Computed values

Compound  Theory  Remark  Result
crystalline Mo3WN4/amorphous alumina interface, with 7 interfacial O atoms per nm²  r²SCAN with HSE06 band edges  a learned potential made the glass; doubtful  Schottky barrier height for holes 3.424 eV
tetragonal Cr5B3(001)/L12 VRh3(100) interface  r²SCAN+rVV10  -  work of separation 6.34 J m-2; shortest film–substrate distance 2.27 angstrom; work function difference (film minus the substrate) 0.46 eV